Calculated properties

Task: estimate the MS1 result for SnBr2 (stannous bromide) in Pnma (under uniaxial strain of -1.5% in the [001] direction) (remark: doubtful).
Answer: hole mass (harmonic mean over directions) 0.814 m_e

Q: What does DFT-HSE06 give for MgBeMn2Te4 in Cm (+3% uniaxial strain along [010])?
A: The hole mass (harmonic mean over directions) is 0.552 m_e and the largest spin moment on one atom is 4.494 μB.

Task: estimate the DFT-HSE06 result for InLiO2 in P6_3/mmc (remark: doubtful).
Answer: hole mass (harmonic mean over directions) 1.724 m_e

Q: What does DFT (LDA) give for okayamalite (B2Ca2O7Si) (under uniaxial strain of +2% in the [100] direction) (remark: doubtful)?
A: The hole mass (harmonic mean over directions) is 6.088 m_e.

Q: What does DFT (LDA) give for BaSrLaBiO6 in Cm (remark: doubtful)?
A: The hole mass (harmonic mean over directions) is 1.316 m_e.

Task: estimate the r²SCAN+rVV10 result for α-nickel molybdate in C2/m (remark: doubtful).
Answer: hole mass (harmonic mean over directions) 2.757 m_e

Task: estimate the rev-vdW-DF2 result for C18H12P4 in P-1 (pressurized to 3 GPa).
Answer: hole mass (harmonic mean over directions) 0.562 m_e

Q: What does DFT-r2SCAN give for Cs3O4Sb in Imm2 (remark: doubtful)?
A: The hole mass (harmonic mean over directions) is 4.232 m_e.

Task: estimate the optPBE-vdW result for BaHfO8Sb2 in P-3m1.
Answer: hole mass (harmonic mean over directions) 2.850 m_e

Q: What does rVV10 give for C18H10Cl2O2Te2 in P-1?
A: The hole mass (harmonic mean over directions) is 2.618 m_e.

Q: What does HSE06+D3 give for ordered InOCl0.5Br0.5 in Pmm2 (in the Tl2O2ClBr lattice) (remark: doubtful)?
A: The hole mass (harmonic mean over directions) is 2.029 m_e.

Task: estimate the DFT-PBEsol result for As2Ba3Be3H3P in R3 (remark: doubtful: two programs disagree under PBEsol).
Answer: hole mass (harmonic mean over directions) 2.259 m_e

Task: estimate the DFT-r2SCAN result for NaAuO2 (sodium aurate) in Cmcm (under uniaxial strain of +1% in the [010] direction) (remark: doubtful).
Answer: hole mass (harmonic mean over directions) 2.026 m_e

Q: What does DFT-PBEsol give for Mg7S5Se2 in R-3m (-2.4% biaxial strain in the (0001) plane)?
A: The hole mass (harmonic mean over directions) is 0.479 m_e, the energy relative to the unstrained cell is 11.08 meV/atom and the mean in-plane stress, positive in tension is -4.200 GPa.

Task: estimate the DFT-PBEsol result for BiI6InK2 in R3.
Answer: hole mass (harmonic mean over directions) 0.161 m_e

Q: What does WC give for Al4As7B3 in Imm2?
A: The hole mass (harmonic mean over directions) is 0.219 m_e.